Calculations on a surface Ti atom (bonded to 5 O, and to Cl of the adsorbate; 0.8 Å below the adsorbate-free surface's top heavy atom) beside intact adsorbed Cl2 on clean anatase TiO2(101) (coverage 0.86 per nm²) with HSE06 ΔSCF on r²SCAN+rVV10 geometries (remark: its lab check passed, but had no case like this; less sure for a transition metal in a compound) yield a binding energy offset of the titanium 2p3/2 photoemission peak from the substrate's own peak of -0.16 eV.
Calculations on a surface Ti atom (bonded to 5 N, and to O and Al of the adsorbate; 0.1 Å below the adsorbate-free surface's top heavy atom) beside the adsorbed product of the step AlMe2(OiPr) → AlMe(OiPr)* + Me* on clean TiN(100) slab (coverage 0.86 per nm²) with r²SCAN ΔSCF on r²SCAN+rVV10 geometries (remark: its lab check passed, but had no case like this; the program warned about the relaxation's electronic state; the product may have lower forms) yield a binding energy offset of the titanium 2p3/2 photoemission peak from the substrate's own peak of -0.23 eV, an initial-state term of ΔEB(Ti 2p3/2) relative to the substrate line of -0.28 eV and a final-state (screening) contribution to the Ti 2p3/2 binding energy shift from the substrate line of 0.05 eV.
With PBEsol ΔSCF on r²SCAN+rVV10 geometries, we obtain for a surface Ti atom (bonded to 8 Si, and to N of the adsorbate; 0.1 Å above the adsorbate-free surface's top heavy atom; one of 2 alike) beside reacted TiCp(NMe2)3 (split into C6H18N3Ti (on Si and Ti) and C5H5 (on Ti)) on bare C54-TiSi2(001) (coverage 0.64 per nm²) (remark: its lab check passed, but had no case like this; the thin slab distorts; the surface is metastable, as it has a lower form; other products may be lower) a binding energy offset of the titanium 2p3/2 photoemission peak from the substrate's own peak of 0.68 eV.